First-principles data

Task: estimate the r2SCAN result for Sc4GaGeN2 (P-6m2).
Answer: mean atomic volume 15.5 Å³/atom

Q: What does HSE06 give for Sr4Bi4Mn2Nb4O23 (C2/m)?
A: The maximum magnitude of the atomic-sphere moment μ(Mn) is 3.14 μB.

Task: estimate the HSE06 result for hureaulite (Mn5(HPO4)2(PO4)2·4H2O).
Answer: calculated energy gap 5.03 eV

Task: estimate the r2SCAN result for LaY2Co9 (R-3m).
Answer: Bader partial charge averaged over La sites 1.36 e, Bader partial charge averaged over Y sites 1.50 e and Bader partial charge averaged over Co sites -0.48 e

Task: estimate the r2SCAN result for Cu2Sn (P4/nmm).
Answer: ωp 8.04 eV, rms band velocity at the Fermi level 11.0 ×10⁵ m/s, resistivity–mean free path product (ρλ) 8.69 ×10⁻¹⁶ Ω m², lowest free-carrier plasma energy 7.35 eV, ħω_p (max) 8.36 eV and resistivity–mean free path product along the best axis 8.04 ×10⁻¹⁶ Ω m²

Q: What does r2SCAN give for La5PdAg4 (P4/mmm)?
A: The Ag 4d orbital occupancy per atom is 9.7 and the centroid of the occupied Ag 4d PDOS (EF = 0) is -5.07 eV.

Task: estimate the r2SCAN result for CaCd3O4 (Pm-3m).
Answer: distance to the convex hull 1 meV per atom, cohesive energy per atom 3.84 eV/atom and ρ_calc 6.95 g/cm^3

Q: What does r2SCAN give for AuGeSiP3 (Cm)?
A: The resistivity–mean free path product along the worst axis is 448 ×10⁻¹⁶ Ω m².

Task: estimate the r2SCAN result for Pd2Pt8Cu (C2/m).
Answer: Pd 4d orbital occupancy per atom 9.2, centroid of the occupied Pd 4d PDOS (EF = 0) -3.11 eV, Pt 5d orbital occupancy per atom 8.9, centroid of the occupied Pt 5d PDOS (EF = 0) -3.28 eV, Cu 3d orbital occupancy per atom 9.8 and centroid of the occupied Cu 3d PDOS (EF = 0) -1.96 eV

Task: estimate the r2SCAN result for La2Zn3Ge (Pmm2) (remark: metallic, and in good metals electrons carry most of the heat).
Answer: Pugh's ratio B/G 2.06, longitudinal speed of sound 4.11 km s⁻¹, vt 2.23 km s⁻¹, Debye sound velocity vD 2.49 km s⁻¹, Debye temperature θD 259 K and amorphous limit of the lattice thermal conductivity 0.58 W/m-K

Task: estimate the r2SCAN result for Mg3RhAl3Ge2 (P-62m).
Answer: Rh 4d PDOS at EF (states/eV/Rh atom) 0.23, Al 3p PDOS at EF (states/eV/Al atom) 0.41, Ge 4s PDOS at EF (states/eV/Ge atom) 0.032 and Ge 4p PDOS at EF (states/eV/Ge atom) 0.71

Task: estimate the r2SCAN result for TaVPd4 (C2/m).
Answer: heat of formation -0.39 eV/atom

Q: What does r2SCAN give for YbCdGe (P-62m)?
A: The Bader partial charge averaged over Yb sites is 1.35 e, the Bader partial charge averaged over Cd sites is -0.09 e and the Bader partial charge averaged over Ge sites is -1.26 e.

Task: estimate the r2SCAN result for Sc6Ir5Al (Immm).
Answer: real part of the dielectric function at 633 nm -6.4 and ε″(633 nm) 11

Q: What does r²SCAN+rVV10 give for LaTh3As4 (Cmmm)?
A: The La 5d orbital occupancy per atom is 2.1, the La 4f orbital occupancy per atom is 0.2, the centroid of the occupied La 4f PDOS (EF = 0) is -2.06 eV, the Th 6d orbital occupancy per atom is 2.6, the Th 5f orbital occupancy per atom is 0.5 and the centroid of the occupied Th 5f PDOS (EF = 0) is -2.03 eV.

Task: estimate the r2SCAN result for NiCuSn2 (P2_1/m).
Answer: DOS at EF with SOC 0.35 per eV per atom